compound & functional & remark & log10 of the upper-bound first-order rate constant (s⁻¹) in the high-pressure limit at 200 °C & log10 of the upper-bound first-order rate constant (s⁻¹) in the high-pressure limit at 300 °C & log10 of the upper-bound first-order rate constant (s⁻¹) in the high-pressure limit at 400 °C \\
\hline
the gas-phase reaction YCl2(OMe) → YCl2 + OMe & a collision-limit estimate on r²SCAN-D4//PBE0-D3(BJ) & not checked against measurements & -34.4 & -25.3 & -18.9 \\
gas-phase reaction InF(OH)2 → InF(OH) + OH & a collision-limit estimate on ωB97M-V//PBE0-D3(BJ) & not checked against measurements & -19.5 & -12.9 & -8.4 \\